First-principles data

Fe₂K₃Cl₈ (P1̄, No. 2) was studied in r2SCAN+U+rVV10, where its maximum spin moment within an atomic sphere equals 3.72 μB.
Within r2SCAN, CaNiAl3 (P21/m) is found to have a density of states at the Fermi level of 0.42 per eV per atom.
ZnAg₂SrF₈ (P1̄, No. 2) was studied in HSE06, where its theoretical direct band gap equals 2.90 eV.
Sn₂Pt (P2₁/c, No. 14) was studied in r2SCAN, where its density of states at the Fermi level equals 0.43 per eV per atom.
Within r2SCAN, AgRu₂MgY₄ (R3̄m, No. 166) is found to have a R at λ = 450 nm of 45 %, a R at λ = 550 nm of 49 %, a R at λ = 633 nm of 48 % and a R at λ = 650 nm of 50 %.
Within r2SCAN+U+rVV10, MnTlCs₂Br₆ (Fm3̄m, No. 225) is found to have a Mn–Br nearest-neighbor distance of 2.62 Å, a Tl–Br nearest-neighbor distance of 2.93 Å and a Cs–Br nearest-neighbor distance of 3.93 Å.
Within r2SCAN, Al₂BaGeSi (P3m1, No. 156) is found to have a density of states at the Fermi level of 0.092 per eV per atom.
Within r2SCAN+SOC, SrAgCuSe2 (C2/m) is found to have a spin-orbit-induced spin splitting in the valence band of 0.00 meV, a spin-splitting parameter α of the valence band of 0.00 eV Å, a spin splitting of the conduction band of 0.00 meV and a k-linear conduction-band spin-splitting coefficient of 0.00 eV Å.
Within r2SCAN, SrAu2In5 (Immm) is found to have a Sr-4d N(EF) per eV per Sr atom of 0.26, an Au-5d N(EF) per eV per Au atom of 0.078, an In-5s N(EF) per eV per In atom of 0.11 and an In-5p N(EF) per eV per In atom of 0.29.
Ga₂EuBr₈ (C2/m, No. 12) was studied in r2SCAN+rVV10 shifted to the HSE06 gap, where its refractive index n (λ → ∞) equals 1.77, its ε_inf equals 3.14, its refractive index n (λ = 589 nm) equals 1.81, its Δn(λ → ∞) equals 0.060, its birefringence value (Δn) at λ = 589 nm equals 0.078 and its threshold energy for direct absorption of 1 per micrometer equals 2.71 eV.
Nb₁₄TaGe (P4/mmm, No. 123) was studied in r2SCAN, where its number of 5d electrons per tantalum atom in filled states equals 3.9, its Ta 5d-band center vs. EF (occupied states) equals -1.75 eV, its number of 4d electrons per niobium atom in filled states equals 4.2, its Nb 4d-band center vs. EF (occupied states) equals -1.73 eV, its number of 4s electrons per germanium atom in filled states equals 1.3 and its Ge 4s-band center vs. EF (occupied states) equals -9.35 eV.
Within r2SCAN+U, Cr₂O₅P (C2/c, No. 15) is found to have a maximum spin moment within an atomic sphere of 3.05 μB, an average spin splitting in the highest 1 eV of occupied states of 0.035 eV, an average spin splitting in the lowest 1 eV of unoccupied states of 0.11 eV and an energy change from the most favourable altermagnetic order to the most favourable competing order of 4.3 meV per magnetic atom.
Within r2SCAN+rVV10, C₁₉H₁₃ClO₂ (P2₁, No. 4) is found to have an electron DOS mass mde of 11 m₀, an electron effective density of states (Nc) at 300 K of 8.6e+20 per cm³, a ΔE to next CB of 0.00 eV, an effective mass (holes) of 5.8 m₀, a density of states effective mass of holes of 8.1 m₀ and a valence band effective density of states Nv at 300 K of 5.8e+20 per cm³.
NiCoTi₂ (P4/mmm, No. 123) was studied in r2SCAN, where its maximum spin moment within an atomic sphere equals 1.49 μB.
RaPtH6 (R-3m) was studied in r2SCAN, where its energy separation between the two highest valence bands equals 0.00 eV.
Within r2SCAN, Tc₂Pu₂Ge₂C (C2/m, No. 12) is found to have a net spin moment of 0.0 μB/atom.